Calculated properties

1. wurtzite-structure (B4) CoO(0001) with 5.7 bridging OH per nm², standing in for the native oxide of cobalt, reaction O-H* + Hf(OiPr)4 → O-Hf(OiPr)3* + iPrOH (Hf(OiPr)4 = tetraisopropoxohafnium), supercell area of 1.40 nm²: optB88-vdW//r2SCAN+rVV10 (remark: r2SCAN+rVV10 missed its lab check on barriers; includes a rearrangement of the surface; this method nearly closes the oxide's gap) activation barrier (from the adsorbed state) 0.47 eV
2. dissociation of gaseous Bi(NH2)2 into Bi(NH2) and NH2: r2SCAN-D4//ωB97X-D3(BJ) (remark: not checked against measurements) bond dissociation energy at 0 K 1.86 eV
3. the 180° domain wall on (11-20) in wurtzite MgTe, the armchair inversion boundary, at +3% biaxial strain across the polar axis: r2SCAN+rVV10 mean bond length of Mg (inside a domain) 2.824 Å, mean bond length of Mg (at the wall) 2.827 Å, mean bond length of Mg (at the moving wall's transition state) 2.818 Å
4. w-GaN(0001) parallel-plate capacitor (WSi2(110) plates, shorted, V = 0), 8 cation planes thick, tetragonal WSi2 strained to fit the film, abrupt single-domain model, planes counted from the interface that the polarization points away from: r2SCAN+rVV10 (remark: not checked against measurements; the electrode is strained by up to 6.1%; an electrode reconstructed) density of states at the Fermi level in cation plane 7 0.017 per eV per cation, density of states at the Fermi level in cation plane 8 0.050 per eV per cation